{"compound": "pristine TiN (100) facet", "system": "C atom (in CO; bonded to O, and to Ti of the surface) of the adsorbed product of the step W(CO)6 → W(CO)5* + CO*, surface concentration Γ = 0.86 nm⁻²", "method": "RPBE ΔSCF on r2SCAN+rVV10 geometries", "remark": "its lab check passed, but had no case like this; the program warned about the relaxation's electronic state; the product may have lower forms", "C 1s binding energy (referenced to the Fermi level, calibrated to one measured line) [eV]": 285.70}
{"compound": "wurtzite AlN", "system": "silicon-vacancy pair (Si(Al)–V(Al)), charge 0, spin 1, about C1 symmetry, nucleus: Si with 4 N at 1.69 to 1.80 Å, part of the defect, 5.01 Å from the atom with the most spin", "method": "hybrid DFT (HSE06)", "remark": "the isotropic part lacks core polarization", "A_iso(²⁹Si) [MHz]": 0.69, "²⁹Si anisotropic hyperfine parameter b (with A∥ = a + 2b) [MHz]": -0.20}
{"compound": "monoclinic HfO2", "system": "strontium-tantalum pair (Sr(Hf)–Ta(Hf)), q = -2, S = 1/2, approximately C1 symmetry", "method": "DD-PBE0 on HSE06 geometries", "integrated spin density summed over all Hf sites [electrons]": 0.08, "integrated spin density summed over all O sites [electrons]": 0.26, "integrated spin density summed over all Sr sites [electrons]": 0.00, "integrated spin density summed over all Ta sites [electrons]": 0.66}
{"compound": "the reaction AlCpCl2* → AlCpCl* + Cl* on Al/Ru-terminated RuAl(110)", "method": "harmonic transition-state theory on rev-vdW-DF2", "remark": "this method missed its lab check on barriers", "common logarithm of the reaction probability per molecule striking the surface from the gas at 300 °C": 0.0}